Simulation summary

Substitutional nitrogen on the oxygen site paired with substitutional nitrogen on the oxygen site in monoclinic HfO2 in P21/c (O sites: CN = 3 to Hf, d_avg = 2.08 Å, and CN = 3 to Hf, d_avg = 2.08 Å, M = 1 μB (q = +3), 2 μB (q = +2), metastable at q = +2) was studied in r²SCAN (remark: it has rearranged away from the named sites; such barriers missed their lab check, and real ones can be far lower), where its electron capture barrier Eb (classical, CCD, initial charge state q = +3) equals 0.91 eV and its activation barrier for capture of an electron at charge +3, Marcus model equals 0.55 eV.